ordered Ga0.25Al0.75As0.25Sb0.75 (#160), neutral arsenic vacancy (V_As), 32-site supercell by WC → theoretical gap between filled and empty levels 0.000 eV
SnC (P63mc), neutral C vacancy (site 1 of 2), 32-atom cell by DFT (r2SCAN) → theoretical gap between filled and empty levels 0.000 eV
ordered Ge0.1Si0.9 (#160), neutral silicon vacancy (V_Si) (site 8 of 9), 30-site supercell by WC → theoretical gap between filled and empty levels 0.000 eV
Cd5 Hg1 S3 Te3 (#156), iodine replacing tellurium (I_Te) (site 2 of 3), 1/9 substitution by PW91 → theoretical gap between filled and empty levels 0.000 eV
ordered In0.2Ga0.8Sb (#8), neutral antimony vacancy (V_Sb) (site 2 of 5), 30-site supercell by DFT (PBE) → theoretical gap between filled and empty levels 0.000 eV
As2 Te3, sulfur replacing arsenic (S_As) (3-fold site) in a sheet, 8.33% S doping by DFT (PBE) → theoretical gap between filled and empty levels 0.000 eV
Cu2 Mg1 Sn1 Te4 (#82), neutral copper vacancy (V_Cu) (site 1 of 2), 32-site supercell by DFT (PBE) → theoretical gap between filled and empty levels 0.000 eV
Ge2 Si1 (#12), neutral germanium vacancy (V_Ge) (next to 2 Ge and 2 Si), +0.5% biaxial strain in the (001) plane (cubic {311}), 36-atom supercell by PW91 → theoretical gap between filled and empty levels 0.000 eV
ordered In0.5Ga0.5Se0.5Te0.5 (#156), silicon replacing gallium (Si_Ga) (next to 1 In and 3 Te), 1/8 substitution by PBE+D3(BJ) → theoretical gap between filled and empty levels 0.000 eV
Bi1 S1 Sb1 Te2 (#160), phosphorus replacing sulfur (P_S), 1/7 substitution by PBE+D3(BJ) → theoretical gap between filled and empty levels 0.000 eV
GeSi2 (C2/m), P substituting for Si (site 3 of 4), 1 in 16 by AM05 → theoretical gap between filled and empty levels 0.000 eV
2H-AgInO2 by DFT (PBEsol) → theoretical gap between filled and empty levels 0.108 eV
Pb8S7Se (P2/m), Sb substituting for Pb (site 4 of 4), 6.25% Sb by DFT (PBEsol) → theoretical gap between filled and empty levels 0.000 eV
Li3Sb (Fm-3m), neutral Li vacancy (next to 4 Li and 4 Sb), 32-atom cell by PBE0 → theoretical gap between filled and empty levels 0.000 eV
SnGe (P63mc) by DFT (r2SCAN) → theoretical gap between filled and empty levels 0.000 eV
Bi4 La1 Li6 Y1 (#10), neutral yttrium-on-lithium antisite defect (Y_Li) (site 3 of 4), 24-site supercell by PW91 → theoretical gap between filled and empty levels 0.000 eV
Nb1 S1 Se1, neutral selenium-on-niobium antisite defect (Se_Nb) in a sheet, 36-site supercell by vdW-DF-cx → theoretical gap between filled and empty levels 0.000 eV
Ge2 Sb1 Sc1 Te5 (#156), thallium replacing germanium (Tl_Ge) (site 1 of 2), 25% Tl doping by rev-vdW-DF2 → theoretical gap between filled and empty levels 0.000 eV
Hf1 S1 Se1 (#6), arsenic replacing sulfur (As_S) (site 1 of 4), 25% As doping by PBE+D3(BJ) → theoretical gap between filled and empty levels 0.000 eV
ordered HfS1.5Se0.5 (#156), antimony replacing sulfur (Sb_S) (site 1 of 3), 1/12 substitution by DFT-LDA → theoretical gap between filled and empty levels 0.000 eV
In3 N13 Sc6 Si2 Y6 (#1), two solute atoms far from each other by HSEsol → theoretical gap between filled and empty levels 0.000 eV
Ge3Si (P63mc) by GFN1-xTB (tight binding) → theoretical gap between filled and empty levels 0.021 eV
ordered Cd0.5Hg0.5Te (#115), indium replacing cadmium (In_Cd), 12.5% In doping by DFT (PBE) → theoretical gap between filled and empty levels 0.000 eV
N3 Sc2 Y1 (#63), carbon replacing nitrogen (C_N) (next to 4 Sc and 2 Y), 4.17% C doping by DFT (PBE) → theoretical gap between filled and empty levels 0.000 eV